With SevenNet-0 (machine-learned potential), we obtain for CuHfPt2 (space group I4/mmm) an energy of formation of -0.88 eV/atom.
Calculations on AlGa4N5 (space group I4/m) with PBEsol yield an energy of formation of -0.39 eV/atom.
Calculations on CsNaCdS2 (space group P3m1) with MS2 yield an energy of formation of -1.02 eV/atom.
With PET-MAD-S 1.6 (machine-learned potential), we obtain for AlCNbZr (space group P-6m2) an energy of formation of -0.69 eV/atom.